DFT results

Mo (space group Im-3m, no. 229), decohesion at a (100) layer of interstitial hydrogen atoms, Γ_H = 5.03 nm⁻² (1 per 2 primitive 2D cells), cell charge q = 0, cleaved between atomic planes spaced by 1.58 Å by PBEsol on rescaled r²SCAN geometries (remark: not checked against measurements; may be of another magnetic state) -> relaxed cleavage energy (sum over both faces) 6.01 J m-2
Cu (space group Fm-3m, no. 225), cleavage along a (100) plane doped with Li at Cu sites, Γ_Li = 3.92 nm⁻² (1 per 4 primitive 2D cells), cell charge q = 0, cleaved between atomic planes spaced by 1.79 Å by RPBE on rescaled r²SCAN geometries (remark: not checked against measurements) -> relaxed cleavage energy (sum over both faces) 2.25 J m-2